Compound; Space group; Case; Functional; Remark; Heat of formation [eV atom⁻¹]; expt.
SnMoS2Se2; P3m1; -; r2SCAN+rVV10; doubtful: it includes the strain energy of another functional's geometry; -0.47; -
KYCoO3 (potassium yttrium cobalt oxide); #44; -; r²SCAN; doubtful: it includes the strain energy of another functional's geometry; -2.16; -
Hf2ZrSe6; -; sheet; PBEsol; -; -1.31; -
TlSe (thallium monoselenide); #216; -; PBE; -; -0.18; TlSe (I4/mcm): formation enthalpy -61.3 kJ/mol (298 K)